Computed values

1. LiSr3YMg7N8 (space group P3m1): r²SCAN+U ΔSCF, scaled to measurement estimated energy of the first Ce³⁺ 4f–5d absorption band 1.88 eV
2. Zr14N19 (zirconium nitride) (space group C2/m): r²SCAN (remark: the magnetic order is undecided) net magnetic moment μ 0.0 μ_B/atom
3. Ag2SiS3 (space group Cc): HSE computed minimum vertical gap between the valence and conduction bands 2.94 eV
4. CsK2Bi2ScO6 (space group P-3): r²SCAN net magnetic moment μ 0.0 μ_B/atom
5. orthorhombic LuAP: DD-r²SCANH with spin-orbit coupling computed band-gap energy 9.1 eV
6. Bi2Se (space group P-3m1), (0001) surface: r²SCAN+rVV10 workfunction 5.0 eV
7. Na-Hf-Ta-Bi compound NaHfTa6Bi (space group P4/nmm): r²SCAN heat of formation 0.0 eV/atom
8. AgZnF4 (silver zinc fluoride) (space group Pc): r²SCAN heat of formation -1.9 eV/atom